First-principles data

| formula | space group | expt. | theory | result |
|---|---|---|---|---|
| YTe7 | Pm-3m | - | DFT (r2SCAN) | theoretical density 6.22 g/cm3; energy above the convex hull of competing phases 237 meV/atom; cohesive energy (E<sub>coh</sub>) 2.79 eV/atom; DOS(E<sub>F</sub>) 0.55 per eV per atom |
| tetragonal CaCl<sub>2</sub>F<sub>8</sub> | P4/mcc | - | DFT (r2SCAN) | theoretical density 2.53 g/cm3; energy above the convex hull of competing phases 44 meV/atom; cohesive energy (E<sub>coh</sub>) 2.67 eV/atom |
| cubic Li<sub>2</sub>InSi | F-43m | - | DFT (r2SCAN) | theoretical density 3.61 g/cm3; energy above the convex hull of competing phases 244 meV/atom; cohesive energy (E<sub>coh</sub>) 2.60 eV/atom; DOS(E<sub>F</sub>) 0.63 per eV per atom |
| Zr3PSBr3 | P3m1 | - | r²SCAN+rVV10 | theoretical density 5.00 g/cm3; energy above the convex hull of competing phases 78 meV/atom; cohesive energy (E<sub>coh</sub>) 5.20 eV/atom; DOS(E<sub>F</sub>) 0.26 per eV per atom |
| hexagonal LaCuP | P-6m2 | - | r²SCAN+rVV10 | theoretical density 6.50 g/cm3; energy above the convex hull of competing phases 90 meV/atom; cohesive energy (E<sub>coh</sub>) 5.09 eV/atom; DOS(E<sub>F</sub>) 0.65 per eV per atom |
| rhombohedral CaMgSn<sub>2</sub>O<sub>6</sub> | R3 | - | DFT (r2SCAN) | theoretical density 5.40 g/cm3; energy above the convex hull of competing phases 25 meV/atom; cohesive energy (E<sub>coh</sub>) 5.10 eV/atom |
| trigonal SnCl<sub>2</sub> | P-3m1 | SnCl2 (Pnma): cohesive energy 3.13 eV per atom (heats of formation); SnCl2 (orthorhombic, Pnma): density 3.95 g/cm³ (298 K) | r²SCAN+rVV10 | theoretical density 3.55 g/cm3; energy above the convex hull of competing phases 102 meV/atom; cohesive energy (E<sub>coh</sub>) 3.15 eV/atom |
| cubic PtPb<sub>2</sub> | Pa-3 | - | DFT (PBE) | theoretical density 12.56 g/cm3; energy above the convex hull of competing phases 52 meV/atom; cohesive energy (E<sub>coh</sub>) 3.93 eV/atom; DOS(E<sub>F</sub>) 0.49 per eV per atom |
| SbOBr | P21/m | - | r²SCAN+D4 | theoretical density 4.84 g/cm3; energy above the convex hull of competing phases 22 meV/atom |
| tetragonal CsBaP | P4/nmm | - | DFT (r2SCAN) | theoretical density 3.87 g/cm3; energy above the convex hull of competing phases 33 meV/atom; cohesive energy (E<sub>coh</sub>) 2.89 eV/atom |
| hexagonal BaCeN<sub>2</sub> | P6<sub>3</sub>/mmc | - | DFT (r2SCAN) | theoretical density 6.88 g/cm3; cohesive energy (E<sub>coh</sub>) 5.17 eV/atom |
| rhombohedral AgScS<sub>2</sub> | R-3m | - | DFT (r2SCAN) | theoretical density 4.63 g/cm3; energy above the convex hull of competing phases 29 meV/atom; cohesive energy (E<sub>coh</sub>) 4.60 eV/atom |
| monoclinic BaSnS<sub>2</sub> | P2<sub>1</sub>/c | density 4.6298 g/cm³ (monoclinic, from X-ray cell) | DFT (r2SCAN) | theoretical density 4.48 g/cm3; energy above the convex hull of competing phases -19 meV/atom; cohesive energy (E<sub>coh</sub>) 4.31 eV/atom |
| cubic CaY<sub>2</sub>O<sub>4</sub> | Fd-3m | - | DFT (r2SCAN) | theoretical density 4.23 g/cm3; cohesive energy (E<sub>coh</sub>) 6.73 eV/atom |
| hexagonal Ca<sub>3</sub>Ag<sub>2</sub>ZnPb<sub>3</sub> | P-6m2 | - | DFT (r2SCAN) | theoretical density 7.25 g/cm3; energy above the convex hull of competing phases 57 meV/atom; cohesive energy (E<sub>coh</sub>) 2.86 eV/atom; DOS(E<sub>F</sub>) 0.35 per eV per atom |
| tetragonal LiScH | P4/nmm | - | DFT (r2SCAN) | theoretical density 1.87 g/cm3; energy above the convex hull of competing phases 62 meV/atom; cohesive energy (E<sub>coh</sub>) 2.96 eV/atom; DOS(E<sub>F</sub>) 0.36 per eV per atom |
| orthorhombic Sc<sub>6</sub>Sn<sub>5</sub> | Ibam | - | DFT (r2SCAN) | theoretical density 5.58 g/cm3; energy above the convex hull of competing phases -6 meV/atom; cohesive energy (E<sub>coh</sub>) 4.41 eV/atom; DOS(E<sub>F</sub>) 0.66 per eV per atom |
| monoclinic WI<sub>4</sub>F<sub>2</sub> | C2/m | - | r²SCAN+rVV10 | theoretical density 5.77 g/cm3; cohesive energy (E<sub>coh</sub>) 3.28 eV/atom |
| rhombohedral Rb<sub>2</sub>Na<sub>3</sub>Nb<sub>5</sub>O<sub>15</sub> | R3c | - | r²SCAN+rVV10 | theoretical density 4.96 g/cm3; energy above the convex hull of competing phases 21 meV/atom; cohesive energy (E<sub>coh</sub>) 6.02 eV/atom |
| monoclinic (NH<sub>4</sub>)<sub>3</sub>Si<sub>4</sub>H<sub>8</sub>Cl<sub>3</sub> | P2 | - | r²SCAN+rVV10 | theoretical density 1.41 g/cm3; energy above the convex hull of competing phases 27 meV/atom; cohesive energy (E<sub>coh</sub>) 3.21 eV/atom |
| tetragonal Li<sub>2</sub>LaAsI<sub>2</sub> | I4/mmm | - | r²SCAN+rVV10 | theoretical density 4.63 g/cm3; cohesive energy (E<sub>coh</sub>) 3.68 eV/atom |
| tetragonal YbAg<sub>4</sub> | I4/m | - | DFT (r2SCAN) | theoretical density 10.39 g/cm3; cohesive energy (E<sub>coh</sub>) 2.89 eV/atom; DOS(E<sub>F</sub>) 0.859 per eV per atom |
| tetragonal NaBaOI | P4/nmm | - | rev-vdW-DF2 | theoretical density 4.26 g/cm3; energy above the convex hull of competing phases 224 meV/atom |
| monoclinic NbS<sub>3</sub> | P2<sub>1</sub>/m | NbS3 (distorted ZrSe3 type, P-1): density 4.143 g/cm³ | rev-vdW-DF2 | theoretical density 4.33 g/cm3; energy above the convex hull of competing phases 37 meV/atom; DOS(E<sub>F</sub>) 0.30 per eV per atom |